{"compound": "Mo3Ir", "space_group": "Pm-3n", "method": "SCAN+rVV10", "remark": "doubtful: it includes the strain energy of another functional's geometry", "energy of formation [eV per atom]": -0.15}